DFT results

AgLiTeBr₆ (R3) was studied in HSE06+D3, where its calculated VBM–CBM gap equals 3.22 eV.
SnHfS₂Te₂ (P3m1) (+2% strain applied along the [112̄0] axis) was studied in LDA, where its density of states within about 0.2 eV of the Fermi energy equals 0.234 states/eV per atom.
Ba₂SSe (R3̄m) was studied in r2SCAN, where its B_0 equals 41 GPa.
Within PBEsol+D3(BJ)+SOC, Al₃InP₂Sb₂ (R3m) ((0001)-plane biaxial strain: +1.5%) is found to have an E_strained − E_unstrained of 4.731 meV/atom and a ⟨σ_∥⟩ (tension positive) of 1.972 GPa.
Sn₂CN₄ (Aea2) (+2.4% strain applied along the [001] axis) was studied in DD-RSH-CAM, where its calculated minimum vertical band gap equals 3.806 eV.
SrRbCO₃F (P6̄m2) ((101̄0)-plane biaxial strain: +1%) was studied in LDA, where its calculated VBM–CBM gap equals 4.06 eV.
Within LDA, ZrMg₂O₄ (C2/m) is found to have a heat of formation of -3.14 eV per atom.
Within r2SCAN, NaRhF6 (R-3) (-2.4% biaxial strain in the (0001) plane) is found to have a total magnetic moment per atom of 0.25 μ_B/atom.